First-principles data

With r2SCAN+rVV10, we obtain for a single N atom adsorbed on Pt(100) a closest Pt separation at the energetically most favourable adsorption site of 1.90 Å, an adsorption height at the most stable site, measured from the clean surface's topmost atom of 0.99 Å, a Bader charge q in the most favorable site of -0.64 e and an adatom local spin magnetic moment, magnitude, by Hirshfeld analysis at the energetically most favourable site of 0.00 μB.